First-principles data

the reaction CH3CO* → CH3C* + O* on Al/Rh-terminated RhAl(110) by harmonic transition-state theory on rev-vdW-DF2 (remark: this method missed its lab check on barriers) → log10 of the forward rate constant in s⁻¹ (200 °C) 0.7, log10 of the forward rate constant in s⁻¹ (300 °C) 2.7, log10 of the forward rate constant in s⁻¹ (400 °C) 4.1, log10 of the backward rate constant in s⁻¹ (300 °C, per site at unit coverages) 2.6
MgO, gold at the magnesium position (Au_Mg), q = +1, S = 2/2, without phonon–carrier scattering, n_def = 1×10²⁰ cm⁻³ by PBEsol (partly with r2SCAN force constants) + T-matrix and Boltzmann transport (remark: the same calculation in r2SCAN missed its lab check on dopants that give free carriers; the defect's scattering is probably a little low; leaves out scattering by the defect's spin or reorientation) → mean phonon-defect scattering rate (2 THz) 9.4 ns⁻¹, mean phonon-defect scattering rate (3 THz) 200 ns⁻¹, mean phonon-defect scattering rate (4 THz) 350 ns⁻¹, mean phonon-defect scattering rate (6 THz) 68 ns⁻¹, mean phonon-defect scattering rate (8 THz) 52 ns⁻¹, mean phonon-defect scattering rate (12 THz) 150 ns⁻¹
polar orthorhombic (Pca21) HfO2 with Al on 18.8% of the cation sites and compensating vacancies on 4.69% of the O sites, zero stress, one Hf26Al6O61 special quasirandom structure (SQS) by r2SCAN+rVV10 (remark: the polar phase is strongly distorted) → mean Bader charge of Al 2.59 e, mean Bader charge of Hf 2.72 e, mean Bader charge of O -1.41 e
the reaction Si2H6* + Br* → SiH3SiH2* + HBr* on Si-terminated C49-TiSi2(021) (axes a < c < b) by rev-vdW-DF2 (remark: not checked against measurements) → reaction energy (each species adsorbed separately) 0.54 eV